When Sc₅RhAu₄ in P4/mmm is calculated with r2SCAN, the states at Fermi level with spin-orbit coupling is 0.62 per eV per atom.

When Sc₂Ta₃Ge₄ in P2₁/c is calculated with r2SCAN, the states at Fermi level with spin-orbit coupling is 0.38 per eV per atom.

We ran r2SCAN on MgPd₃Au₃ in P6₃/m and found that its states at Fermi level with spin-orbit coupling is 0.32 per eV per atom.

When Ta3Nb4Co6 in R-3m is calculated with r2SCAN, the states at Fermi level with spin-orbit coupling is 1.00 per eV per atom and the cohesive energy with spin-orbit coupling is 5.94 eV/atom.